First-principles data

formula, space group, system, functional, remark, carbon–oxygen bond distance in the defect center [angstrom]
α-quartz SiO2, P3221, "Al on Si's site next to C on O's site, charge +3, C1 symmetry", RPBE at r2SCAN's lattice, the structure may be metastable in r2SCAN, 1.126